Crystal	Space group	Case	Method	Remark	Formation energy [eV]
trigonal TiSnSe<sub>4</sub>	P-3m1	neutral tin vacancy defect (Vac<sub>Sn</sub>), 24-atom cell, chemical potentials of the pure elements	rev-vdW-DF2	doubtful: it includes the strain energy of another functional's geometry	3.54